DFT results

* orthorhombic MgCu₂SiSe₄ in Pmn2₁, -4.5% [100] uniaxial strain: r2SCAN me* 0.17 m_0
* orthorhombic MgZn₂Se₃ in Imm2: PBEsol me* 0.12 m_0